Calculated properties

MgN2Ru(11-20) surface [R3m] (thickness t = 4.9 Å) was studied in DFT (PBE), where its vacuum work function equals 4.02 eV.